First-principles data

Formula, Case, Functional, Remark, Base-10 logarithm of the ZPE-inclusive rate prefactor in s⁻¹ at 900 °C
BPSG with an atomic ratio B:P:Si = 3:2:14 (modeled as Si28B6P4O75), "reaction B-O + HCl → B-Cl + H-O of one molecule with one B-O bond, at one 1.36 Å bond picked as typical, with the attacked B bonded to 3 O, and the leaving O to 1 B and 1 Si at an angle of 137° to the bond", transition-state theory on r2SCAN+rVV10, not checked against measurements; the glass is a bond-switching model; the attacked bond doesn't fully break; no tunnelling or back reaction, 13.1
hydrogenated amorphous silicon carbonitride (SiCN:H) with 39% H (modelled as Si36N22C28H54), "reaction Si-N + CH3OH → Si-OCH3 + H-N of one molecule with one Si-N bond, at one 1.72 Å bond picked as typical, with the attacked Si bonded to 2 N and 2 C, and the leaving N to 3 Si at angles of 113° and 121° to the bond", transition-state theory on r2SCAN+rVV10, not checked against measurements; the glass is a bond-switching model; the attacked bond doesn't fully break; no tunnelling or back reaction, 10.8
organosilicate glass (SiCOH) with 25% of its bridges as Si-CH2-Si (Si32C16O48H32 model), "reaction Si-O + HCl → Si-Cl + H-O of one molecule with one Si-O bond, at one 1.62 Å bond picked as typical, with the attacked Si bonded to 3 O and 1 C, and the leaving O to 2 Si at an angle of 142° to the bond", transition-state theory on r2SCAN+rVV10, "not checked against measurements; the glass is a bond-switching model; the highest of 2 saddles; rough, as the saddle's unstable mode wasn't resolved; the attacked bond doesn't fully break; a higher saddle may lie on the way; no tunnelling or back reaction", 11.4
"amorphous Si40C44H60 (SiC:H, [H] = 42 at.%)", "reaction Si-CH3 + H2 → Si-H + CH4 of one molecule with one Si-CH3 bond, at one 1.88 Å bond picked for a low transition state and for a low product, with the attacked Si bonded to 2 C and 2 Si, and the leaving C to 3 H and 1 Si at angles of 108°, 109° and 114° to the bond", transition-state theory on r2SCAN+rVV10, not checked against measurements; the glass is a bond-switching model; other bonds change too; no tunnelling or back reaction, 12.5
porous organosilicate glass (SiCOH) with two methyl groups to three Si (modelled as Si27C18O45H54), "reaction Si-O + H2 → Si-H + H-O of one molecule with one Si-O bond, at one 1.61 Å bond picked as typical, with the attacked Si bonded to 4 O, and the leaving O to 2 Si at an angle of 143° to the bond", transition-state theory on r2SCAN+rVV10, not checked against measurements; the glass is a bond-switching model; no tunnelling or back reaction, 8.4
"a-SiN:H ([H] = 20 at.%, cell composition Si44N62H26)", "reaction Si-H + HF → Si-F + H2 of one molecule with one Si-H bond, at one 1.47 Å bond picked as typical, with the attacked Si bonded to H at 1.47, N at 1.74, N at 1.75 and N at 1.77 Å, and the leaving H to 1 Si", transition-state theory on r2SCAN+rVV10, not checked against measurements; the glass is a bond-switching model; no tunnelling or back reaction, 13.0